Calculated properties

transition-state theory on r2SCAN+rVV10 gives the reaction Si-O + HBr → Si-Br + H-O of one molecule with one Si-O bond in borophosphosilicate glass (Si28B6P4O75, B:P:Si = 3:2:14) (at one 1.6 Å bond picked for a low product, with the attacked Si bonded to 4 O, and the leaving O to 1 B and 1 Si at an angle of 140° to the bond) (remark: not checked against measurements; the glass is a bond-switching model; rough, as the saddle's unstable mode wasn't resolved; no tunnelling or back reaction) a lg A at 900 °C (prefactor A in s⁻¹, incl. ZPVE contribution) of 10.9. transition-state theory on r2SCAN+rVV10 predicts that the reaction Se-Se + H2 → Se-H + H-Se of one molecule with one Se-Se bond in amorphous GeSe2 network (at one 2.41 Å bond picked for a low transition state, with the attacked Se bonded to 1 Ge and 1 Se, and the leaving Se to 1 Se and 1 Ge at an angle of 96° to the bond) (remark: not checked against measurements; a learned potential made the glass; no tunnelling or back reaction) has a lg A at 900 °C (prefactor A in s⁻¹, incl. ZPVE contribution) of 11.0.